SrYPb6 intermetallic in Fm-3m, neutral antisite strontium on the lead sublattice, 32 atoms per supercell
functional: LAK
average DOS within approximately ±0.4 eV of the Fermi level: 0.423 states/eV per atom

ordered Ba0.5Sr0.5Zn in R3m, lanthanum incorporated on the barium sublattice, substituted fraction x = 1/7
functional: HSE12
average DOS within approximately ±0.4 eV of the Fermi level: 0.745 states/eV per atom

ScHfIrCu intermetallic in F-43m, molybdenum incorporated on the hafnium sublattice, substituted fraction x = 1/8
functional: r²SCAN+SOC
average DOS within approximately ±0.4 eV of the Fermi level: 0.616 states/eV per atom

CrRu2Co intermetallic in P4/mmm, neutral chromium vacancy, 32 atoms per supercell
functional: r2SCAN
remark: doubtful
average DOS within approximately ±0.4 eV of the Fermi level: 1.003 states/eV per atom
spin polarization near the Fermi level: 0.73 %
net spin magnetisation per cell: 1.283 μB
maximum atom-resolved spin moment: 2.707 μB